* La-doped antipolar orthorhombic Pbca HfO₂ with 6.25% La on the cation sites and 1.56% charge-compensating O vacancies on the O sites, Hf₃₀La₂O₆₃ SQS supercell, one configuration, matched to the polar phase's (111) plane at -2% biaxial strain, own lowest-energy orientation: r2SCAN+rVV10 mean atomic charge of La from Bader analysis 2.12 e, mean atomic charge of Hf from Bader analysis 2.72 e, mean atomic charge of O from Bader analysis -1.36 e
* polar orthorhombic (Pca21) ZrO₂ with La on 12.5% of the cation sites and compensating vacancies on 3.12% of the O sites, Zr₂₈La₄O₆₂ SQS supercell, one configuration, matched to the polar phase's (001) plane at 0% biaxial strain, own lowest-energy orientation: r2SCAN+rVV10 (remark: the best-oriented polar phase is strongly distorted) mean atomic charge of La from Bader analysis 2.15 e, mean atomic charge of Zr from Bader analysis 2.68 e, mean atomic charge of O from Bader analysis -1.35 e